crystal & system & method & remark & result \\
\hline
amorphous In-Ga-Zn oxide (In:Ga:Zn = 2:1:2) & In atom (bonded to 6 O; 3.73 Å from the defect) at an O vacancy holding one H (charge -1; as H on metal; the missing O was bonded to 1 Ga and 3 Zn; nearest metals Zn at 1.7 Å, Ga at 2.1 Å, Zn at 2.5 Å, Zn at 2.8 Å and In at 2.8 Å) & r2SCAN & not checked against measurements; a learned potential made the glass; it may ionize in a larger cell; metals trap two of the electrons, and in HSE06 such forms are almost never as stable as charge +1; without the cell's charged background, about 0.2 eV higher per unit of positive charge; with the core hole its sign may differ & initial-state In 1s binding-energy shift (relative to its element's mean in the defect-free film) -0.28 eV; initial-state In 1s binding-energy shift (relative to the same atom without the defect) 0.09 eV \\
amorphous In-Ga-Zn oxide (In:Ga:Zn = 3:2:1) & O atom (neighbours Zn at 1.98 Å (which has 4 O), In at 2.09 Å (5 O), In at 2.15 Å (5 O), In at 2.43 Å (5 O); 2.58 Å from the defect) at interstitial H (charge -1; as H on metal; nearest metals Zn at 1.8 Å, In at 1.8 Å, In at 2.7 Å, Zn at 3.3 Å and Zn at 3.3 Å) & r2SCAN & such values missed their lab check; a learned potential made the glass; usually not the lowest form at this charge & quadrupole coupling C_Q of ¹⁷O 1.57 MHz; field-gradient asymmetry η 0.22 \\
perovskite SrHfO$_3$ with 2 Gd substituting for Sr and 1 Sr vacancy per 8 formula units & min-energy config. found, stress = 0, SG Pm & r²SCAN+rVV10 & not checked against measurements & effective coordination number of Gd 7.8; largest displacement of Gd from its ideal site 0.38 Å; mean bond length of Hf 2.077 Å; shortest bond of Hf 2.015 Å; effective coordination number of Hf 6; largest displacement of Hf from its ideal site 0.09 Å \\
B on Si's site near the interface of pseudomorphic Si0.75Ge0.25 on Si(001) & 3.4 Å into the Si from interface 1 & r2SCAN & one site in one model; shallow levels aren't counted & stable charge across the gap of Si0.75Ge0.25 -1 e \\